an O vacancy with added N near the interface of amorphous Al2O3 on amorphous In3GaZn2O8, 2.6 Å into the amorphous In3GaZn2O8 from interface 1 | HISS (remark: one site in one model; shallow levels aren't counted; includes a wider rearrangement of the stack) | stable charge state at the VBM of amorphous In3GaZn2O8 3 e | charge state of lowest formation energy at the conduction band minimum of amorphous In3GaZn2O8 -1 e
an O vacancy with added NH near the interface of amorphous HfO2 on amorphous In3GaZn2O8, 0.5 Å into the amorphous In3GaZn2O8 from interface 1 | r²SCAN (remark: one site in one model; shallow levels aren't counted; the passivant doesn't stay bonded at the defect; includes a wider rearrangement of the stack) | stable charge state at the VBM of amorphous In3GaZn2O8 4 e | charge state of lowest formation energy at the conduction band minimum of amorphous In3GaZn2O8 0.00 e